We ran rev-vdW-DF2 on V2CSb (P6_3/mmc) and found that its energy of formation is -0.34 eV/atom.
We ran r2SCAN+rVV10 on Mo2NbO8 (P-3m1) and found that its energy of formation is -2.34 eV/atom.
When BiSb3Se3 (R-3m) is calculated with optPBE-vdW, the energy of formation is -0.24 eV/atom.
When GaSnSiN3 (Cc) is calculated with MACE-MPA-0 (machine-learned potential), the energy of formation is -0.42 eV/atom.
When ZnLa5S8 (I-4) is calculated with r2SCAN meta-GGA, the energy of formation is -2.21 eV/atom.
When Zn2Fe4HfGe (P4/mmm) is calculated with DFT (PBEsol) (remark: doubtful: it relaxed to a cell whose proportions differ from the given one's by over 8%), the energy of formation is -0.08 eV/atom.
We ran r2SCAN meta-GGA on Ga2ZnCuSc4 (R-3m) and found that its energy of formation is -0.54 eV/atom.
When Mg3La3RuPd2 (P-62m) is calculated with r2SCAN+rVV10, the energy of formation is -0.47 eV/atom.